Simulation summary

According to r²SCAN+rVV10, RbNa2Sn2Cl7 (Imm2) has a formation energy from the elements of -1.7 eV per atom.
According to r²SCAN+U, ScU3O10 (P-1) has a B/G of 2.24, a P-wave velocity VP of 5.30 km/s, a transverse sound velocity of 2.81 km/s, a Debye velocity of 3.14 km/s, a Debye temperature (ΘD) of 379 K and an amorphous limit of the lattice thermal conductivity of 1.0 W/(m K).
At the DFT-HSE06 level, SiOF2 (Pnna) shows a theoretical smallest valence-to-conduction band separation at the same k-point of 8.41 eV and a theoretical electronic band gap Eg with SOC included of 8.41 eV.
At the DFT-r2SCAN level, HoMn6Sn6 (P6/mmm) shows a Mn-site m_spin magnitude (incl. SOC, excl. 4f moments) of 3.59 μ_B.
At the DFT-r2SCAN level, ScMgZr2C (P4/mmm) shows a plasma frequency ωp of 3.09 eV, an RMS Fermi velocity of 3.92 ×10⁵ m/s, an interconnect figure of merit ρλ of 20.6 ×10⁻¹⁶ Ω m², an ωp,min of 2.86 eV, a maximum plasma frequency of 3.21 eV and a product of resistivity and electron mean free path along the most favourable axis of 19.3 ×10⁻¹⁶ Ω m².
According to DFT-r2SCAN, Zr3IrPdAuZn3 (P-6) has a resistivity × MFP, worst axis of 32.8 ×10⁻¹⁶ Ω m².
At the DFT-r2SCAN level, Zr2ON2 (Pnma) shows an effective mass of holes in the c direction of 0.37 mₑ, a hole effective mass along [100] of 0.62 mₑ and a mh* (∥ b) of 3.4 mₑ.
According to DFT-r2SCAN, Pd3Au4Bi (I4/mmm) has a K0 of 138 GPa.
At the DFT-r2SCAN level, Pr12Re5C15 (P-62m) shows a reflectivity for light of wavelength 450 nm of 42 %, a reflectivity for light of wavelength 550 nm of 42 %, a reflectivity for light of wavelength 633 nm of 43 % and a reflectivity for light of wavelength 650 nm of 44 %.
According to r²SCAN + spin-orbit coupling, AcCu2GaS4 (I222) has a SOC-corrected r2SCAN band gap of 0.87 eV.
At the DFT-r2SCAN level, V6Mn5Ga (Immm) shows an occupation n_3d per V atom of 3.9, an occupied V 3d band centre relative to EF of -1.85 eV, an occupation n_3d per Mn atom of 5.8, an occupied Mn 3d band centre relative to EF of -2.45 eV, an occupation n_4s per Ga atom of 1.3 and an occupied Ga 4s band centre relative to EF of -7.20 eV.
According to r²SCAN+rVV10, PtTeSe (P3m1) has a N(EF) of 0.30 per eV per atom.